Simulation summary

* monoclinic hafnium(IV) oxide (space group P2₁/c), interstitial H atom complexed with an interstitial F atom, charge -1, spin 1/2, about C1 symmetry, nucleus: Hf with 7 O at 2.08 to 2.27 Å and 1 H at 2.42 Å, with the most spin: HSE06 (remark: hardly checked against measurements for such a metal; this charge is never the stable one; the orbital term is left out, and may be large; the isotropic part lacks core polarization) principal ¹⁷⁷Hf hyperfine value (smallest in size) -7.59 MHz, principal ¹⁷⁷Hf hyperfine value (middle in size) -21.8 MHz, principal ¹⁷⁷Hf hyperfine value (largest in size) -31.3 MHz